Calculated properties

clean monoclinic WO3(001), ordered monolayer of the alcohol C10H5F17O (R-OH → RO* + H*, R = 1H,1H,2H,2H-perfluorodecyl, H* on a surface anion), packing density 1.84 molecules/nm², 1 per supercell by optB88-vdW on rev-vdW-DF2 geometries (remark: not checked against measurements; protons moved, so the layer isn't quite the equation's product) -> energy change per molecule on reaction of the gas with the uncoated surface (negative if energy is released) -2.39 eV
hydroxylated α-quartz SiO2(0001) (9.7 geminal silanols/nm²), ordered monolayer of the aminosilane C15H35NOSi (O-H* + R-SiMe2(NMe2) → O-SiMe2R* + HNMe2, R = 11-hydroxyundecyl), packing density 3.25 molecules/nm², 2 per supercell by rev-vdW-DF2 (remark: not checked against measurements) -> energy change per molecule on reaction of the gas with the uncoated surface (negative if energy is released) -1.04 eV, areal reaction energy ΔE/A (uncoated surface and gas as reference, ΔE < 0 favorable) -3.4 eV/nm²
bare α-Al2O3(0001), ordered monolayer of the sulfonic acid C8H18O3S (R-SO3H → RSO3* + H*, R = octyl, H* on a surface anion), 3.41 molecules per nm², 2 per cell by optB88-vdW on rev-vdW-DF2 geometries (remark: not checked against measurements) -> energy change per molecule on reaction of the gas with the uncoated surface (negative if energy is released) -3.89 eV
bare Cu(111), ordered monolayer of the phosphonic acid C6H2F5O3P (R-PO(OH)2 → RPO3H* + ½ H2, R = pentafluorophenyl), 3.64 molecules per nm², 2 per cell by BEEF-vdW on rev-vdW-DF2 geometries (remark: not checked against measurements) -> energy change per molecule on reaction of the gas with the uncoated surface (negative if energy is released) -1.24 eV, work function of the bare surface 4.97 eV